[r2SCAN+rVV10] Sr7Tl6Br2 in I4/mmm: density ρ = 6.89 g/cm^3, energy of cohesion = 2.92 eV per atom, density of states at the Fermi level = 0.37 per eV per atom
[PBE] tetragonal LiN2 in I4/mmm, #139: density ρ = 1.82 g/cm^3, decomposition energy ΔEd (compound minus competing phases) = 122 meV atom⁻¹, energy of cohesion = 4.10 eV per atom, density of states at the Fermi level = 0.50 per eV per atom
[r2SCAN+rVV10] cubic IrBaAs in P213, #198: density ρ = 9.07 g/cm^3, decomposition energy ΔEd (compound minus competing phases) = -18 meV atom⁻¹, energy of cohesion = 5.21 eV per atom, density of states at the Fermi level = 0.26 per eV per atom
[LDA] orthorhombic Sr2O4C in Amm2, #38: density ρ = 4.21 g/cm^3
[r2SCAN] tetragonal CoThBN in P4/nmm, #129: density ρ = 10.60 g/cm^3, decomposition energy ΔEd (compound minus competing phases) = -21 meV atom⁻¹, energy of cohesion = 6.48 eV per atom, density of states at the Fermi level = 0.36 per eV per atom
[r2SCAN] BaSrTi2O6 in R3m: density ρ = 5.54 g/cm^3, decomposition energy ΔEd (compound minus competing phases) = 9 meV atom⁻¹, energy of cohesion = 6.45 eV per atom
[r2SCAN] tetragonal CdCaH in P4/nmm, #129: density ρ = 4.37 g/cm^3, decomposition energy ΔEd (compound minus competing phases) = 54 meV atom⁻¹, energy of cohesion = 2.30 eV per atom, density of states at the Fermi level = 0.31 per eV per atom
[r2SCAN+rVV10] monoclinic Zn2Li3NaI8 in P21/m, #11: density ρ = 4.36 g/cm^3, decomposition energy ΔEd (compound minus competing phases) = 4 meV atom⁻¹, energy of cohesion = 2.58 eV per atom
[r2SCAN] tetragonal SnP: density ρ = 5.55 g/cm^3, decomposition energy ΔEd (compound minus competing phases) = 17 meV atom⁻¹, energy of cohesion = 3.33 eV per atom, density of states at the Fermi level = 0.24 per eV per atom [experiment: density = 5.68 g/cm³ (GeP type, tetragonal, high-pressure phase quenched to ambient, powder X-ray diffraction)]
[rev-vdW-DF2] paralaurionite (PbOHCl): density ρ = 6.10 g/cm^3, decomposition energy ΔEd (compound minus competing phases) = -23 meV atom⁻¹ [experiment: density = 6.05 g/cm³ (paralaurionite, single crystal, 288 K, specific gravity)]
[r2SCAN] hexagonal PdIr2Li3 in P-6m2, #187: density ρ = 10.63 g/cm^3, decomposition energy ΔEd (compound minus competing phases) = 28 meV atom⁻¹, energy of cohesion = 4.14 eV per atom, density of states at the Fermi level = 0.55 per eV per atom
[r2SCAN+rVV10] NaAs in P212121: density ρ = 3.44 g/cm^3, decomposition energy ΔEd (compound minus competing phases) = 6 meV atom⁻¹, energy of cohesion = 2.60 eV per atom